First-principles data

When the reaction O-H* + Al(OMe)3 → O-Al(OMe)2* + MeOH (first ligand exchange) on α-cristobalite SiO2(101) with 4.9 single silanols per nm² (1.63 nm² cell) is calculated with HSE06-D3(BJ)//r²SCAN+rVV10 (remark: r2SCAN+rVV10 missed its lab check on barriers), the activation energy from the adsorbed state is 0.29 eV, the E(TS) − E(separated reactants) is -1.64 eV, the activation barrier for the reverse reaction, starting from the adsorbed products is 1.02 eV and the overall barrier for reaction and desorption, taken as the largest uphill energy difference from any earlier to any later state is 1.07 eV.
When the reaction Al-N-H* + Si2Cl6 → Al-N-Si(SiCl3)Cl2* + HCl (next cycle's ligand exchange; following N-H* + AlMe3 → N-AlMe2* + CH4 and then N-AlMe2* + NH3 → N-AlMe(NH2)* + CH4 and then N-AlMe(NH2)* + NH3 → N-Al(NH2)2* + CH4; the grafted Al is bonded to one N and two NH2 of the surface; SiCl3 = trichlorosilyl) on β-phase Si₃N₄(0001) at coverages of 6.0 NH₂ nm⁻² and 6.0 NH nm⁻² (lateral cell size 1.50 nm²) is calculated with r²SCAN+rVV10 (remark: this method missed its lab check on barriers; a higher saddle may lie on the way), the activation energy from the adsorbed state is 1.38 eV, the E(TS) − E(separated reactants) is -0.33 eV and the activation barrier for the reverse reaction, starting from the adsorbed products is 1.13 eV.
When the reaction Si-C + H2 → Si-H + H-C of one molecule with one Si-C bond in a-SiCN:H (21 at.% H, Si₄₆N₃₂C₂₆H₂₈) (at the bond with the lowest-energy activated complex found) is calculated with PBE0-D3(BJ) on r²SCAN+rVV10 geometries (remark: barely checked against measurements; the glass is a bond-switching model; this glass's gap and easiest reactions may be those of defects; probably about 0.2 eV too low, to judge by coupled cluster on molecules), the ΔE‡ relative to the molecule's lowest minimum beside the bond is 1.29 eV.
We ran rev-vdW-DF2//r²SCAN+rVV10 on the etch step (*Ge)(*GeF)2GeF + H2O(g) → (*Ge)(*GeF)2Ge(OH) + HF(g) (H2O replacing F) on F-terminated Ge(110) (one F per surface Ge atom) (1.36 nm² slab model) (remark: r2SCAN+rVV10 missed its lab check on barriers) and found that its activation energy from the adsorbed state is 0.33 eV, its ΔE‡ measured from the separated reactants is -0.22 eV, its reverse barrier height (from an intermediate state) is 0.11 eV and its overall reaction barrier, taken as the greatest climb from any state to a later one on the energy profile including desorption is 0.55 eV.
When the reaction N-H* + SiH3(NiPr2) → N-SiH3* + HNiPr2 (first ligand exchange) on 2×1-reconstructed silicon (100) surface with each dimer capped by one NH₂ and one H, every NH₂ at the same end along the row (lateral cell size 1.18 nm²) is calculated with HSE06-D3(BJ)//r²SCAN+rVV10 with a ωB97M-V cluster correction (remark: r2SCAN+rVV10 missed its lab check on barriers), the activation energy from the adsorbed state is 0.90 eV, the E(TS) − E(separated reactants) is 0.40 eV, the activation barrier for the reverse reaction, starting from the adsorbed products is 1.34 eV and the overall barrier for reaction and desorption, taken as the largest uphill energy difference from any earlier to any later state is 0.90 eV.
When the etch step *AsH + HF(g) → F (on 1 Ga) + *AsH-H (HF splitting its H-F bond; once the site has reacted with 1 HF) on uncovered In₀.₅Ga₀.₅As (110) crystal face (1.46 nm² slab model) is calculated with r²SCAN+rVV10 (remark: not checked against measurements; a lower path may exist; the alloy is an ordered stand-in), the activation energy from the adsorbed state is 1.46 eV, the ΔE‡ measured from the separated reactants is 0.35 eV and the reverse activation barrier is 0.41 eV.
When the reaction O-H* + SiH2(NEt2)2 → O-SiH2(NEt2)* + HNEt2 (first ligand exchange) on hydroxylated monoclinic HfO2(-111), with 2.3 terminal OH and 2.3 bridging OH per nm² (1.31 nm² cell) is calculated with rev-vdW-DF2//r²SCAN+rVV10 (remark: r2SCAN+rVV10 missed its lab check on barriers; a barrierless path may exist; a higher saddle may lie on the way; a lower path may exist; the reference surface relaxed to a lower form), the activation energy from the adsorbed state is 0.35 eV and the apparent barrier referenced to separated reactants is -0.68 eV.
We ran r²SCAN+rVV10 on the reaction H2(g) + Cl* → H* + HCl(g) (exchange with a surface group; the molecule's H atom bonds to the surface group's Cl atom, and the rest of the molecule stays on the surface) at a surface Ga atom on otherwise clean GaAs(111)A-2×2 (a neighbouring As bears H, 1.66 nm² cell) (remark: not checked against measurements) and found that its activation energy from the adsorbed state is 0.95 eV, its apparent barrier referenced to separated reactants is 0.87 eV, its E_b,rev from an intermediate state is 0.63 eV and its energetic span of the reaction path, desorption included (largest rise from any state to a later one) is 1.29 eV.
We ran ωB97M-V//r²SCAN+rVV10 on the ligand transfer F* + Si(CH3)3(NMe2) → NMe2* + SiF(CH3)3, which hands NMe2 to a top Al atom (originally bonded to 6 F) on sixfold-coordinated site on the α-AlF₃ (011̄2) surface (A = 1.92 nm² per surface cell) (remark: r2SCAN+rVV10 missed its lab check on barriers; a higher saddle may lie on the way; the barrier may be largely the molecule's release from another site) and found that its activation energy from the adsorbed state is 1.08 eV, its energy of the TS referenced to the separated reactants is -0.48 eV, its reverse activation barrier relative to the adsorbed products is 0.88 eV and its effective barrier including desorption, defined as the largest rise from any state to a later state is 1.84 eV.
When the ligand transfer F* + SiCl3(CH3) → Cl* + SiFCl2(CH3), which hands Cl to a top In atom (originally bonded to 3 O and 3 F) on fluorinated bixbyite In₂O₃(111) with 3.4 F/nm² (A = 1.78 nm² per surface cell) is calculated with RPBE//r²SCAN+rVV10 (remark: r2SCAN+rVV10 missed its lab check on barriers; the reagent may bind far more strongly at the surface's O), the activation energy from the adsorbed state is 1.35 eV and the effective barrier including desorption, defined as the largest rise from any state to a later state is 1.71 eV.
We ran RPBE//r²SCAN+rVV10 on the etch step (*Ge)2(*GeH)Si(OH) + HF(g) + H2O(g) → (*Ge)2SiF(OH) + *GeH2 + H2O(g) (HF breaking the Si-Ge dimer bond, with H2O as the proton's relay) on Si₀.₅Ge₀.₅(100) with each Si–Ge dimer capped by OH at Si and H at Ge, alternating sides along the row (1.22 nm² slab cell, reaction at the Si with starting bonds of 1.66 Å to O and 2.39, 2.39 and 2.46 Å to Ge, of which the 2.46 Å one is cleaved) (remark: r2SCAN+rVV10 missed its lab check on barriers; one random arrangement of the alloy) and found that its activation energy from the adsorbed state is 1.19 eV, its ΔE‡ measured from the separated reactants is 0.55 eV, its reverse barrier height (from an intermediate state) is 1.63 eV and its overall reaction barrier, taken as the greatest climb from any state to a later one on the energy profile including desorption is 1.19 eV.
When the reaction Al(CH3)2* → AlCH3* + CH3* (decomposition of an adsorbed fragment; the group's CH3 moves to a surface In atom that is three or more bonds from its site, and its Al atom bonds to a surface N atom that is two bonds from its site) at two bonded surface atoms (In-H and N-Al(CH3)2) on otherwise clean InN(101̄0) surface (lateral cell area of 1.61 nm²) is calculated with r²SCAN+rVV10 (remark: this method missed its lab check on barriers), the barrier height with respect to an intermediate is 0.14 eV and the barrier for the reverse reaction is 0.43 eV.